the reactant complex of the gas-phase ligand exchange NiH(tmeda)Cl + AlH3 → NiH2(tmeda) + AlH2Cl, triplet; tmeda: tetramethylethylenediamine by ωB97X-D3(BJ) => bond length d_Ni–Al of the additional bond between the two reacting species 2.51 angstrom, Mayer bond order of the extra nickel–aluminum bond connecting the two reactant fragments 0.42, bond length d_H–Al of the additional bond between the two reacting species 1.71 angstrom, Mayer bond order of the extra hydrogen–aluminum bond connecting the two reactant fragments 0.55, Hirshfeld partial charge summed over the first reactant's atoms 0.19 e, net spin population (α − β) on the first reactant moiety 1.86